First-principles data

formula, space group, method, result
ClCs2I5Pa, I4mm, r2SCAN+rVV10, maximum integrated spin magnetization within an atomic sphere 0.94 μB
NpS3Sc, Cmcm, r2SCAN meta-GGA, maximum integrated spin magnetization within an atomic sphere 3.62 μB
NiO7P2Sr, P2_1/c, r2SCAN+U, maximum integrated spin magnetization within an atomic sphere 1.71 μB; energy difference E_non-AM − E_AM between the most stable non-altermagnetic and altermagnetic orders -0.2 meV per magnetic atom
InNbTi6, Pm-3, r2SCAN meta-GGA, maximum integrated spin magnetization within an atomic sphere 0.52 μB
CsF6Rh, R-3, r2SCAN meta-GGA, maximum integrated spin magnetization within an atomic sphere 1.01 μB
FeNiSi4Y2, Amm2, r2SCAN meta-GGA, maximum integrated spin magnetization within an atomic sphere 1.47 μB
FeLaP, P4/nmm, r2SCAN+rVV10, maximum integrated spin magnetization within an atomic sphere 0.87 μB
O3SrV, P4/mbm, r2SCAN+U, maximum integrated spin magnetization within an atomic sphere 0.74 μB; energy difference E_non-AM − E_AM between the most stable non-altermagnetic and altermagnetic orders -68 meV per magnetic atom
BaIrO8P2, C2/m, r2SCAN meta-GGA, maximum integrated spin magnetization within an atomic sphere 0.42 μB
La2MnRu2, Immm, r2SCAN meta-GGA, maximum integrated spin magnetization within an atomic sphere 3.78 μB
AgBaF6Li, P312, r2SCAN meta-GGA, maximum integrated spin magnetization within an atomic sphere 0.96 μB
Mn4TaW, P-3m1, r2SCAN meta-GGA, maximum integrated spin magnetization within an atomic sphere 2.74 μB